{"formula": "α-cristobalite SiO2(101) with 4.9 single silanols per nm²", "case": "C atom (in C4H12NO3Si; bonded to 3 H and Si; one of 2 alike) of the adsorbed product of the step O-SiMe2(NMe2)* + O3 → O-SiMe2(NMeCH2-OOOH)* (earlier: SiMe2(NMe2)2 binds at O-H and loses NMe2 as HNMe2), coverage 0.61 per nm²", "xc": "r2SCAN ΔSCF on r2SCAN+rVV10 geometries", "remark": "its lab check passed, but had no case like this; the product may have lower forms", "C 1s core-level binding energy (CLBE, from the surface's pre-adsorption vacuum level, aligned to one measured peak) [eV]": 289.80}